DFT results

We ran r2SCAN on an H atom (neighbours Ga at 1.65 Å (which has 3 O), In at 2.02 Å (5 O); nearest O at 2.58 and 2.66 Å) at an O vacancy holding one H (charge +1; as H on metal; the missing O was bonded to 2 In and 1 Ga; nearest metals Ga at 1.9 Å, In at 2.0 Å, In at 2.4 Å, Ga at 3.3 Å and Zn at 3.4 Å) in InGaZnO4 quenched into the amorphous state at 3 K ps⁻¹ (remark: such values missed their lab check, which had only other elements; a learned potential made the glass) and found that its electric quadrupole coupling constant C_Q of the ²H nucleus is 0.065 MHz and its quadrupolar asymmetry parameter η_Q is 0.34.